Simulation summary

According to PBEsol on r²SCAN+rVV10 geometries, an unsupported 6-cation-layer (001) slab cleaved from ferroelectric o-ZrO2 (Pca21) (polar axis c, 1×2 cell, with 2 × (OH⁻ added on the positive face and H⁺ added on the negative face), doped with 2 Sm for Zr and 1 O vacancy per 53 Å² cell, dopants in the middle layers) (remark: not checked against measurements; the doped film is only metastable; includes a rearrangement of a face) has a solution energy of samarium for host + bixbyite Sm2O3 → Sm-doped host + monoclinic ZrO2 of -0.132 eV per Sm. According to PBEsol on r²SCAN+rVV10 geometries, a shorted capacitor of wurtzite Al0.86Sc0.14N (0001) between N-ended MoN(0001) electrodes (8 cation planes thick, ordered alloy with zigzag chains of the rarer cation, NiAs-type MoN strained to fit the film, abrupt single-domain model) (remark: the same calculation in HSE06 missed its lab check; an electrode reconstructed; sensitive to spin) has an EC − EF at the interface that the polarisation points away from of 2.34 eV, a conduction-band offset from the electrode Fermi level (P toward the interface) of 3.01 eV, a p-type Schottky barrier with polarisation pointing away from the interface of 1.07 eV and a hole Schottky barrier height with polarization pointing toward the interface of 0.40 eV.